NiCoF6 in P21/c | r²SCAN+U | density 4.27 g/cm³ | energy above competing phases 17 meV/atom
FeN2 in Pnnm | r2SCAN meta-GGA | spin polarisation of a current along its best direction 0.0 % | largest altermagnetic splitting 0.00 eV | mean altermagnetic splitting 0.000 eV | lead of the best altermagnetic order over the best other -35.5 meV per magnetic atom
VMnBe4 in F-43m | r2SCAN meta-GGA | volume 9 Å³/atom
Tl3Fe2Cl9 in P-3m1 | r²SCAN+U+rVV10 | density 5.04 g/cm³ | energy above competing phases -12 meV/atom
RbRuSe2 in No. 15 | r2SCAN meta-GGA | volume 30 Å³/atom
BaPdF6 in No. 166, gap: HSE06, wavelength: 589, thickness: 500 | r²SCAN+rVV10 | theoretical Kane energy of the transition across the least direct gap 0.00 eV
NiRhF6 in No. 148 | r2SCAN meta-GGA | density 4.87 g/cm³ | energy above competing phases -55 meV/atom | cohesive energy 3.86 eV/atom
cubic perovskite BaCoO3 | r2SCAN meta-GGA | formation energy -1.9 eV/atom
Cs2Zn3TeS3 in No. 14 | HSEsol | theoretical band gap 3.5 eV
Mn2CoIn in No. 44 | r2SCAN meta-GGA | density 7.78 g/cm³ | cohesive energy 3.44 eV/atom | states at Fermi level 0.35 per eV per atom
La2Y3P4 in R-3m | r2SCAN meta-GGA | formation energy -1.6 eV/atom
CsVF3 in No. 166 | r²SCAN+rVV10 | volume 16 Å³/atom
K2AgCuF6 in No. 11 | r2SCAN meta-GGA | density 4.14 g/cm³ | energy above competing phases 12 meV/atom | cohesive energy 3.60 eV/atom | states at Fermi level 0.11 per eV per atom
HgIr2O4 in No. 227 | r2SCAN meta-GGA | density 11.88 g/cm³ | energy above competing phases 266 meV/atom | cohesive energy 4.27 eV/atom
K2Ta3I9 in No. 12 | rev-vdW-DF2 (remark: the crystal is unstable) | energy to give off solid I 0.60 eV per I atom
Li2Co2(SO4)3 in C2, element: Li | r²SCAN+U | energy above rivals once emptied of Li 47 meV per atom